First-principles data

Within fully quasi-harmonic phonons in HSE06 (with r2SCAN's k-mesh correction), rhombohedral Mg4P6N12Te [R3m, no. 160] is found to have a mean linear thermal expansion at 300 K in the full quasi-harmonic approximation by HSE06 of 2.5 10⁻⁶/K.
Within fully quasi-harmonic phonons in HSE06 (with r2SCAN's k-mesh correction), anatase HfO2 [I41/amd] is found to have a mean linear thermal expansion at 300 K in the full quasi-harmonic approximation by HSE06 of 1.9 10⁻⁶/K. In the lab, HfO2 (phase not stated) shows a linear thermal expansion coefficient of 6.8 10⁻⁶/K.
monoclinic Sc4Hf2Si6O19N2 [C2/m, no. 12] was studied in fully quasi-harmonic phonons in HSE06 (with r2SCAN's k-mesh correction), where its mean linear thermal expansion at 300 K in the full quasi-harmonic approximation by HSE06 equals 2.4 10⁻⁶/K.
Within fully quasi-harmonic phonons in HSE06 (with r2SCAN's k-mesh correction), Mg4B6O13 [I-43m] is found to have a mean linear thermal expansion at 300 K in the full quasi-harmonic approximation by HSE06 of 3.1 10⁻⁶/K.
monoclinic PrBO3 [C2/c, no. 15] was studied in fully quasi-harmonic phonons in HSE06 (with r2SCAN's k-mesh correction), where its mean linear thermal expansion at 300 K in the full quasi-harmonic approximation by HSE06 equals 6.7 10⁻⁶/K.
Within fully quasi-harmonic phonons in HSE06 (with r2SCAN's k-mesh correction), CaPt3O6 [Cmmm] is found to have a mean linear thermal expansion at 300 K in the full quasi-harmonic approximation by HSE06 of 4.8 10⁻⁶/K.
monoclinic Si3PON5 [Pc, no. 7] was studied in fully quasi-harmonic phonons in HSE06 (with r2SCAN's k-mesh correction), where its mean linear thermal expansion at 300 K in the full quasi-harmonic approximation by HSE06 equals 0.6 10⁻⁶/K.
Within fully quasi-harmonic phonons in HSE06 (with r2SCAN's k-mesh correction), orthorhombic LaSi3N5 [P2_12_12_1, no. 19] is found to have a mean linear thermal expansion at 300 K in the full quasi-harmonic approximation by HSE06 of 3.9 10⁻⁶/K.
tetragonal La3Si6N11 [P4bm, no. 100] was studied in fully quasi-harmonic phonons in HSE06 (with r2SCAN's k-mesh correction), where its mean linear thermal expansion at 300 K in the full quasi-harmonic approximation by HSE06 equals 3.1 10⁻⁶/K.
spinel ZnCo2O4 was studied in fully quasi-harmonic phonons in HSE06 (with r2SCAN's k-mesh correction), where its mean linear thermal expansion at 300 K in the full quasi-harmonic approximation by HSE06 equals 4.8 10⁻⁶/K.
hexagonal LaCuO2 [P6_3/mmc, no. 194] was studied in fully quasi-harmonic phonons in HSE06 (with r2SCAN's k-mesh correction), where its mean linear thermal expansion at 300 K in the full quasi-harmonic approximation by HSE06 equals 5.1 10⁻⁶/K.
tetragonal La3Ge6N11 [P4bm, no. 100] was studied in fully quasi-harmonic phonons in HSE06 (with r2SCAN's k-mesh correction), where its mean linear thermal expansion at 300 K in the full quasi-harmonic approximation by HSE06 equals 4.4 10⁻⁶/K.
rhombohedral ScRh(BO3)2 [R-3, no. 148] was studied in fully quasi-harmonic phonons in HSE06 (with r2SCAN's k-mesh correction), where its mean linear thermal expansion at 300 K in the full quasi-harmonic approximation by HSE06 equals 4.3 10⁻⁶/K.
Within hybrid DFT (HSE06), rhombohedral TiVO3 [R-3, no. 148] is found to have a mean linear thermal expansion at 300 K in the full quasi-harmonic approximation by HSE06 of 6.6 10⁻⁶/K and a share of the positive part of the expansion at 300 K that modes with a negative Grüneisen parameter cancel, by HSE06 of 0.00 %.
sinoite (Si2ON2) was studied in fully quasi-harmonic phonons in HSE06 (with r2SCAN's k-mesh correction), where its mean linear thermal expansion at 300 K in the full quasi-harmonic approximation by HSE06 equals 0.8 10⁻⁶/K. As measured, it has a linear thermal expansion coefficient of 4.3 10⁻⁶/K (ceramic, 298 to 1273 K).
Within fully quasi-harmonic phonons in HSE06 (with r2SCAN's k-mesh correction), orthorhombic ScSbO4 [Cmmm, no. 65] is found to have a mean linear thermal expansion at 300 K in the full quasi-harmonic approximation by HSE06 of 4.3 10⁻⁶/K.
Within fully quasi-harmonic phonons in HSE06 (with r2SCAN's k-mesh correction), cubic Cu5Sn [F-43m, no. 216] is found to have a mean linear thermal expansion at 300 K in the full quasi-harmonic approximation by HSE06 of 32.6 10⁻⁶/K.
BaY4Si5O17 [P21/m] was studied in fully quasi-harmonic phonons in HSE06 (with r2SCAN's k-mesh correction), where its mean linear thermal expansion at 300 K in the full quasi-harmonic approximation by HSE06 equals 3.1 10⁻⁶/K.
Within fully quasi-harmonic phonons in HSE06 (with r2SCAN's k-mesh correction), triclinic Hf7ZrO16 [P-1, no. 2] is found to have a mean linear thermal expansion at 300 K in the full quasi-harmonic approximation by HSE06 of 5.7 10⁻⁶/K.
Within fully quasi-harmonic phonons in HSE06 (with r2SCAN's k-mesh correction), delafossite CuAlO2 [R-3m, no. 166] is found to have a mean linear thermal expansion at 300 K in the full quasi-harmonic approximation by HSE06 of 6.6 10⁻⁶/K. Experiment gives it a linear thermal expansion coefficient of 4.1 10⁻⁶/K (delafossite, along c).
Within fully quasi-harmonic phonons in HSE06 (with r2SCAN's k-mesh correction), tetragonal Zn2SiO4 [I-42d, no. 122] is found to have a mean linear thermal expansion at 300 K in the full quasi-harmonic approximation by HSE06 of 2.6 10⁻⁶/K. Measurements on Zn2SiO4 (willemite, R-3) find a linear thermal expansion coefficient of 3 10⁻⁶/K.
cubic PmPd4Hg [F-43m, no. 216] was studied in fully quasi-harmonic phonons in HSE06 (with r2SCAN's k-mesh correction), where its mean linear thermal expansion at 300 K in the full quasi-harmonic approximation by HSE06 equals 18.5 10⁻⁶/K.
Within fully quasi-harmonic phonons in HSE06 (with r2SCAN's k-mesh correction), rhombohedral Zn3BeSi2O8 [R3, no. 146] is found to have a mean linear thermal expansion at 300 K in the full quasi-harmonic approximation by HSE06 of 2.3 10⁻⁶/K.
Zn3WN4 [Pmn21] was studied in fully quasi-harmonic phonons in HSE06 (with r2SCAN's k-mesh correction), where its mean linear thermal expansion at 300 K in the full quasi-harmonic approximation by HSE06 equals 5.6 10⁻⁶/K.
orthorhombic AlNbO3 [Pmn2_1, no. 31] was studied in fully quasi-harmonic phonons in HSE06 (with r2SCAN's k-mesh correction), where its mean linear thermal expansion at 300 K in the full quasi-harmonic approximation by HSE06 equals 2.7 10⁻⁶/K.